Calculated properties

RnF3 (P21/c)
functional: HISS+SOC
remark: doubtful
directional harmonic mean hole mass ⟨1/mh*⟩⁻¹: 8.830 m₀

Nb4W2CoNi (R-3m)
functional: MACE-MPA-0 (machine-learned potential)
remark: without LO-TO splitting
highest phonon wavenumber at q = 0 (without LO–TO splitting): 195 1/cm

GaInLu2C2O2 (P3m1)
functional: WC
electron effective mass: 0.26 m₀

Al4Sb3Se (Cmmm)
functional: DFT-r2SCAN
V/N: 22.6 Å3/atom

C4H20B4Cl2N2O6 (P-1), +0.8% strain applied along the [010] axis
functional: HSE06+D3
theoretical smallest direct gap: 5.456 eV

MgBa2As2 (Cmc21)
functional: DFT-PBEsol
electron effective mass: 0.40 m₀

cobalt phosphosulfide (Pmn21)
functional: DFT-r2SCAN
V/N: 13.4 Å3/atom

Cd4S2SeTe (P3m1), -2% strain applied along the [0001] axis
functional: DFT-PBEsol
unit-cell edge length a: 4.300 Å
c-axis length: 13.70 Å
crystal density: 5.451 g/cm3
average distance from each atom to its closest neighbor: 2.572 Å
shortest Cd nearest-neighbour distance: 2.516 Å
longest Cd–X distance (X = first-shell neighbor): 2.792 Å

Sn2TaZrS8 (P2/m), -1.2% (100) biaxial strain
functional: r2SCAN+D3(BJ)
V/N: 22.2 Å3/atom

Tl2WF6 (P-3m1)
functional: DFT-PBEsol
formation energy: -2.03 eV/atom

WCa2SrN4 (Pmn21)
functional: DFT-r2SCAN
formation energy: -1.26 eV/atom

Sb3Al5N7P (P3m1)
functional: DFT-r2SCAN
V/N: 14.1 Å3/atom